When Ge5Si2C (space group P3m1) is calculated with r2SCAN meta-GGA, the lowest zone-center optical phonon frequency (negative if imaginary) is 63.23 cm-1. We ran r²SCAN+SOC on Sc3Pd2Ni (space group P4/mmm) (-3% [110] uniaxial strain, lateral dimensions fixed) and found that its density of states N(E) averaged over approximately E_F ± 0.2 eV is 0.573 states/eV per atom and its σ_uniaxial (tensile > 0) is -5.716 GPa. When Ba4OSe3 (space group R-3m) is calculated with SevenNet-l3i5 (machine-learned potential) (remark: without LO-TO splitting), the highest-frequency Γ mode without LO–TO splitting is 239 cm-1. When ZrCuSn (space group P63mc) (+0.5% biaxial strain parallel to (0001)) is calculated with PET-OMAD-S (machine-learned potential), the lowest zone-center optical phonon frequency (negative if imaginary) is 99.28 cm-1. We ran r²SCAN+SOC on CsRbTlInTe2 (space group Pm) and found that its calculated energy band gap is 1.15 eV. When LaRuNi (space group Imma) is calculated with BLYP (remark: doubtful: it includes the strain energy of another functional's geometry), the formation energy is -0.26 eV/atom. We ran PET-OMat-S (machine-learned potential) on MoNi (space group P4/mmm) and found that its lowest zone-center optical phonon frequency (negative if imaginary) is 176.2 cm-1. When La6P4TeSe (space group C2/m) is calculated with vdW-DF3-opt2, the density of states N(E) averaged over approximately E_F ± 0.4 eV is 0.334 states/eV per atom and the enthalpy of mixing ΔH_mix from the Immm end members La3P2Te and La3P2Se is 1.952 meV per atom. When half-Heusler ScPtSb (space group F-43m) is calculated with PET-MAD-S 1.6 (machine-learned potential), the average lattice thermal conductivity at room temperature is 12.70 W/(m K) and the κ_l,avg (300 K, no isotope scattering) is 12.78 W/(m K). We ran GGA-PBEsol on Cd2HgSe3 (space group Imm2) and found that its cell volume per atom is 28.5 Å^3/atom. We ran r²SCAN+rVV10 on Pb3Se4 (space group C2/m) (remark: doubtful: it includes the strain energy of another functional's geometry) and found that its formation energy is -0.41 eV/atom. We ran GGA-PBEsol on VW (space group P-3m1) (superlattice with 3/3 periodicity) and found that its 300 K lattice-scattering resistivity in the basal plane is 7.560 μΩ·cm, its c-axis ρ_e-ph at room temperature is 9.281 μΩ·cm, its electron-phonon coupling strength λ is 0.358 and its conduction-electron mean free path at room temperature is 9.036 nm.